Calculated properties

Na3GaS3 (space group P21/c); DFT (r2SCAN); density: 2.49 g/cm³; energy above competing phases: -2 meV/atom; cohesive energy: 3.36 eV/atom
PbCuF6 (space group P-1); r2SCAN+U+rVV10; density: 6.09 g/cm³; energy above competing phases: -6 meV/atom
LaRe2Si2 (space group Imma); DFT (r2SCAN); density: 10.17 g/cm³; energy above competing phases: -34 meV/atom; cohesive energy: 6.26 eV/atom; states at Fermi level: 0.31 per eV per atom [experimental value: density = 10.42 g/cm³ (single crystal, X-ray density, X-ray diffraction)]
Hf20Ag3AuSn12 (space group P-31m); DFT (r2SCAN); density: 12.14 g/cm³; energy above competing phases: 21 meV/atom; cohesive energy: 5.37 eV/atom; states at Fermi level: 0.66 per eV per atom
AgAl5Se8 (space group F-43m); DFT (r2SCAN); density: 4.74 g/cm³; energy above competing phases: 57 meV/atom; cohesive energy: 3.81 eV/atom
Sc3MoO6 (space group R-3); DFT (r2SCAN); density: 4.53 g/cm³; energy above competing phases: 73 meV/atom; cohesive energy: 6.77 eV/atom
CaPtCu4 (space group P-6m2); DFT (r2SCAN); density: 8.82 g/cm³; energy above competing phases: 25 meV/atom; cohesive energy: 4.21 eV/atom; states at Fermi level: 0.28 per eV per atom
Ca4CoO6 (space group R-3c); r2SCAN+rVV10; density: 4.00 g/cm³; energy above competing phases: -1 meV/atom; cohesive energy: 5.55 eV/atom
AlGe (space group P21/c); DFT (r2SCAN); density: 3.94 g/cm³; energy above competing phases: 33 meV/atom; cohesive energy: 3.70 eV/atom
SmPtGa3 (space group I-4m2); DFT (r2SCAN); density: 9.94 g/cm³; energy above competing phases: 73 meV/atom; states at Fermi level: 0.38 per eV per atom
Fe4CoIn2 (space group R-3m); DFT (r2SCAN); density: 8.62 g/cm³; energy above competing phases: 195 meV/atom; cohesive energy: 3.91 eV/atom; states at Fermi level: 0.62 per eV per atom
LuCo4In (space group F-43m); DFT (r2SCAN); density: 10.13 g/cm³; energy above competing phases: 39 meV/atom; cohesive energy: 4.42 eV/atom; states at Fermi level: 1.15 per eV per atom
BaPt4In4 (space group P42/nmc); DFT (r2SCAN); density: 11.13 g/cm³; energy above competing phases: 26 meV/atom; cohesive energy: 4.50 eV/atom; states at Fermi level: 0.49 per eV per atom
ScCoAl (space group Cmcm); DFT (r2SCAN); density: 4.66 g/cm³; energy above competing phases: 27 meV/atom; cohesive energy: 4.57 eV/atom; states at Fermi level: 0.64 per eV per atom
Zr5Zn39 (space group C2/m); DFT (r2SCAN); density: 7.56 g/cm³; energy above competing phases: -6 meV/atom; cohesive energy: 2.15 eV/atom; states at Fermi level: 0.28 per eV per atom
Ba2SnS4 (space group P21/c); r2SCAN+rVV10; density: 4.31 g/cm³; energy above competing phases: -4 meV/atom; cohesive energy: 4.60 eV/atom [experimental value: density = 4.24 g/cm³ (α, monoclinic, calculated from lattice parameters, X-ray)]